Calculated properties

[LDA] Al2Ga2SbP3 in No. 6: cell volume per atom = 22.0 Å^3/atom
[BEEF-vdW] barium magnesium tetrafluoride(010) surface in No. 36, d_slab = 7.3 Å: ionization potential = 8.43 eV